Simulation summary

Calculations on BiNb₃ (space group Pm-3n) with r2SCAN meta-GGA yield a net magnetic moment of 0.00 μB/atom. Calculations on C₄MgNa₂ (space group C2/m) with r2SCAN meta-GGA yield a net magnetic moment of 0.00 μB/atom. With HSE06+D3, we obtain for γ-F₂Sn (space group P4₁2₁2) a net magnetic moment of 0.00 μB/atom. With r²SCAN+rVV10, we obtain for BrLa₂O₂ (space group R-3m) a net magnetic moment of 0.00 μB/atom. With r²SCAN+rVV10, we obtain for CuEuFSe (space group P4/nmm) a net magnetic moment of 1.75 μB/atom. Calculations on Cs₃InPb₃Sr (space group Cmc2₁) with r2SCAN meta-GGA yield a net magnetic moment of 0.00 μB/atom. Calculations on Mn2FeCl6 (space group P21212) with r²SCAN+U yield a net magnetic moment of 0.00 μB/atom. Calculations on FeRuSc₂ (space group I4/mmm) with r2SCAN meta-GGA yield a net magnetic moment of 0.00 μB/atom. With r2SCAN meta-GGA, we obtain for MgTl₃ (space group Pm-3m) a net magnetic moment of 0.00 μB/atom. Calculations on F₄Pt (space group Cmce) with r²SCAN+rVV10 yield a net magnetic moment of 0.00 μB/atom. With r2SCAN meta-GGA, we obtain for Cl₅NTc₂ (space group Cmcm) (remark: the magnetic order is undecided) a net magnetic moment of 0.25 μB/atom. With r²SCAN+U, we obtain for Cr₄O₁₂Ti₃Y (space group R-3) a net magnetic moment of 0.75 μB/atom.